DFT results

Calculations on an O atom (neighbours In at 2.06 Å (which has 4 O), In at 2.21 Å (5 O), In at 2.21 Å (6 O), In at 2.37 Å (6 O); 2.76 Å from the defect) at an O vacancy (charge +2; the missing O was bonded to 4 In; nearest metals In at 2.2 Å, In at 2.4 Å, In at 2.5 Å, In at 2.5 Å and In at 3.0 Å) in amorphous oxide with a metal composition of In:Ga:Zn = 3:2:1 (1 eV broadening, energy scale calibrated to ZnO's measured peak) with r²SCAN with half a core hole (remark: not checked against measurements; a learned potential made the glass) yield a maximum cross-section σ$_{max}$ of the 1st of 3 O K-edge absorption peaks of 1.01 Mb, an oxygen K-edge photoabsorption cross section at peak 2 of 3 of 1.03 Mb and an oxygen K-edge X-ray absorption cross section at peak 3 of 3 of 0.44 Mb. With r²SCAN, we obtain for an O atom (bonded to 1 In, 1 Ga and 1 Zn; 3.67 Å from the defect) at interstitial H (charge +1; as a hydroxyl; nearest metals Zn at 2.3 Å, Zn at 2.5 Å, Ga at 2.7 Å, Ga at 3.0 Å and In at 3.0 Å) in amorphous InGaZnO$_4$ cooled from the melt at 270 K/ps (remark: such values missed their lab check; a learned potential made the glass) a ¹⁷O quadrupolar coupling constant C_Q of 5.31 MHz and an EFG asymmetry parameter η of 0.35. With r²SCAN+rVV10, we obtain for a shorted capacitor of polar (Pca21) HfO2 (111) between Ru(0001) electrodes (6 cation planes thick, hcp Ru strained to fit the film, abrupt single-domain model, polarization counted from cubic fluorite, polarized from bottom to top, with one O vacancy just under cation plane 6 from the bottom (by its place in the cubic fluorite), on a site that is threefold in the bulk, one per 45 Å², neutral cell, planes counted from the interface that the polarization points away from) (remark: not checked against measurements) a Fermi-level-referenced band shift from the defect at cation plane 1 of -0.07 eV, a Fermi-level-referenced band shift from the defect at cation plane 2 of -0.21 eV, a Fermi-level-referenced band shift from the defect at cation plane 3 of -0.35 eV, a Fermi-level-referenced band shift from the defect at cation plane 4 of -0.46 eV, a Fermi-level-referenced band shift from the defect at cation plane 5 of -0.55 eV and a Fermi-level-referenced band shift from the defect at cation plane 6 of 0.02 eV. Calculations on B on Si's site next to Mg on Si's site in 4H-SiC in P63mc (4H polytype, charge -1, C1 symmetry) with RPBE at r²SCAN's lattice (remark: the ground state's spin is unsure) yield a minimum B-C bond distance at the defect site of 1.666 Å. With r²SCAN on HSE06 geometries, we obtain for a nearest-neighbor $\mathrm{Si_{Al}}$–$\mathrm{Mg_{Al}}$ pair in θ-Al$_2$O$_3$ (charge +1, spin 1/2, on the Al site with 4 O at a mean 1.77 Å and the Al site with 6 O at a mean 1.93 Å, about C1 symmetry, nucleus: Mg with 6 O at 1.98 to 2.12 Å, part of the defect, 2.12 Å from the atom with the most spin) (remark: HSE06, which gave the structure, may spread the hole too far) a C$_Q$(²⁵Mg) of 4.73 MHz and an atomic spin population (Voronoi partitioning) of -0.003 electrons. Calculations on a neutral Te atom on Ge's site in Ge(110) surface with Cl termination (1.36 nm² cell) with RPBE//r²SCAN+rVV10 (remark: r2SCAN+rVV10 missed its lab check; includes the strain of a crowded layer) yield an energy change on moving the atom from the sixth layer to the top layer of -1.67 eV, a segregation energy from the sixth atomic layer to the third atomic layer, negative if favourable of -0.86 eV, a segregation energy from layer 6 to layer 4, negative if favorable of -0.31 eV and a segregation energy, sixth atomic layer to topmost atomic layer, Cl on the receiving site released to the gas as ½ Cl$_2$ (negative if segregation is favoured) of -1.12 eV. Calculations on *CH$_3$CHC → *CH$_2$CHC + *H over Ir(100) with optB88-vdW//rev-vdW-DF2 (remark: not checked against measurements) yield a Δ$_r$E for separately adsorbed species of -0.20 eV. Calculations on rhombohedral Ga$_2$O$_3$ in R$\bar{3}$c (corundum-type structure, in tension along [2-1-10], other stresses relaxed) with r²SCAN (remark: past the first instability in r2SCAN) yield a volumetric strain at a tensile strain of 11.6% of 5.8 %, a volumetric strain at a tensile strain of 12.1% of 6.0 %, a volumetric strain at a tensile strain of 12.5% of 6.3 %, a volumetric strain at a tensile strain of 13.1% of 6.7 %, a volumetric strain at a tensile strain of 13.8% of 7.1 % and a volumetric strain at a tensile strain of 15% of 7.9 %. With r²SCAN, we obtain for a Zn atom (bonded to 4 O; 3.71 Å from the defect) at an O vacancy with one H 3.5 Å away (charge -1; as H on metal; the missing O was bonded to 1 In and 3 Zn; the metals nearest to the vacant site are In at 1.6 Å, Zn at 1.9 Å, Zn at 2.6 Å, Zn at 2.6 Å and Zn at 3.0 Å) in amorphous In-Zn mixed oxide with a molar In-to-Zn ratio of 1:5 (remark: such values missed their lab check; a learned potential made the glass; metals trap two of the electrons, and in HSE06 such forms are almost never as stable as charge +1; includes a lasting rearrangement of the glass) a ⁶⁷Zn quadrupole coupling constant (C_Q) of -23.5 MHz and an EFG asymmetry parameter η of 0.81. Calculations on P on Si's site in ZrSiO4 in I41/amd (net spin 0 μB at charge +1 and 1 μB at charge 0) with r²SCAN (remark: one charge is never the lowest (negative U); this method missed its lab check) yield a (1+/0) CTL above the VBM of 5.07 eV and a (1+/0) CTL below the CBM of 0.17 eV. With r²SCAN, we obtain for a CuInP$_2$S$_6$-type CuAlP$_2$S$_6$ monolayer (in a form with the mobile ion in the middle plane, moved towards the phosphorus, on the polar form's lattice) (remark: not checked against measurements) an energy difference ΔE vs. the polar structure of 213.83 meV per 10-atom cell. With PBE0-D3(BJ)//ωB97X-D3(BJ), we obtain for the gas-phase dissociative ionization e⁻ + MgCp(SiMe3) → MgCp⁺ + SiMe3 + 2 e⁻ (remark: not checked against measurements) a thermochemical threshold at 0 K of 8.98 eV. With r²SCAN, we obtain for the $\mathrm{C_{Al}}$ defect in wurtzite AlN (charge 0, Cs symmetry, local vibrational mode: the 2nd highest of 3) a harmonic vibrational wavenumber of 960 cm-1 and a harmonic frequency with ¹³C substituted for ¹²C at the defect C atom of 937 cm-1. Calculations on a nearest-neighbor $\mathrm{Te_{As}}$–$\mathrm{Ga_{As}}$ pair in zinc blende AsGa (charge 0, spin 1/2, about Cs symmetry, nucleus: As with 4 Ga at 2.46 to 2.47 Å, 3.99 Å from the atom with the most spin) with HSE06 (remark: the isotropic part lacks core polarization; in a test radical the isotropic part was over 25% off the all-electron value) yield an A$_{iso}$(⁷⁵As) of 55.1 MHz and a ⁷⁵As anisotropic hyperfine constant b (A∥ = a + 2b) of 23.4 MHz. With PBEsol, we obtain for the band of the Mo-Cl stretch of Cl bonded to Mo (one mode per cell) at the reacting site after the step MoO2Cl2 → MoOCl2* + O* on bare cobalt (0001) substrate (0.8 nm² cell) (remark: not checked against measurements; the product may have lower forms) an out-of-plane IR intensity per cell of 25 km/mol. Calculations on the antipolar Pbca phase of Hf$_{0.5}$Zr$_{0.5}$O$_2$ with Ge and Ti substituted on 3.12% and 3.12% of the cation sites, respectively (stress-free, one quasi-random Hf15Zr15GeTiO64 cell) with LDA (remark: not checked against measurements) yield a smallest pseudocubic lattice constant of 4.954 Å, an intermediate pseudocubic lattice constant of 5.002 Å and a long-axis lattice parameter of the pseudocubic cell of 5.170 Å. Calculations on an ordered monolayer of the amine C4H11N (R-NH2 → RNH2*, R = butyl) on bare Rh(111) (4.6 molecules per nm², 2 per cell) with rev-vdW-DF2 yield a number of gauche dihedrals in the tail chains of 0 per cell, an average number of bonds formed with the substrate of 1 per molecule and an average N–Rh bond length (molecule–surface) of 2.16 Å. Calculations on the reaction Sn(HCOO)3* + F* + HCOOH(g) → Sn(HCOO)4* + HF(g) at a top Sn atom (originally bonded to 6 F) on SnF4(001) (1.65 nm² cell) with r²SCAN+rVV10 (remark: not checked against measurements; a state may be metastable) yield a ΔE of ligand uptake of -0.18 eV. Calculations on the $\mathrm{Se_{O}}$ defect in LiNbO3-type LiO$_3$Ta with DD-RSH-CAM yield a (4+/2+) CTL above the VBM of 3.19 eV, a (4+/2+) CTL below the CBM of 3.35 eV, a (2+/0) CTL above the VBM of 3.73 eV and a (2+/0) CTL below the CBM of 2.81 eV. Calculations on the reaction O-H* + Hf(NEtMe)4 → O-Hf(NEtMe)3* + HNEtMe (first ligand exchange) on hydroxylated m-HfO$_2$($\bar{1}$11) surface with 2.3 nm⁻² terminal OH, 2.3 nm⁻² bridging OH and 2.3 nm⁻² H$_2$O (1.31 nm² cell) with r²SCAN+rVV10 (remark: so low a frequency is only rough) yield a lower bound for the imaginary frequency ν‡ at the saddle point of 113 cm-1. Calculations on the polar Pca2₁ phase of Hf$_{0.25}$Zr$_{0.75}$O$_2$ with 6.25 cat.% Al and compensating vacancies on 1.56% of O sites (stress-free, one quasi-random Zr23Hf7Al2O63 cell) with HSE06 (remark: not checked against measurements) yield a computed band gap (counting any defect levels) of 5.2 eV. Calculations on an ordered monolayer of the phosphonic acid C6H7O3P (R-PO(OH)2 → RPO3* + H2, R = phenyl) on adsorbate-free Ag(111) surface (3.97 molecules per nm², 2 per cell) with BEEF-vdW on rev-vdW-DF2 geometries (remark: this kind of calculation missed its lab check; such changes were mostly too negative) yield a work function change upon coating of 0.54 eV. With optB88-vdW//rev-vdW-DF2, we obtain for the reaction CH3CH(CH3)NCHCH3* → CH3CH(CH3)NCCH3* + H* on Co/Si-terminated CoSi2(110) (remark: the same calculation in rev-vdW-DF2 missed its lab check) an energy barrier for the surface reaction from the adsorbed initial state of 0.57 eV and a TS energy vs. gas-phase reactant of -1.27 eV. Calculations on the polar Pca2₁ phase of ZrO$_2$ with 6.25 cat.% Pr and compensating vacancies on 1.56% of O sites (stress-free, one quasi-random Zr30Pr2O63 cell, lowest unconstrained path found for polarization reversal in 32 formula units) with PBEsol (remark: not checked against measurements) yield a polarization reversal barrier of 27.3 meV per formula unit.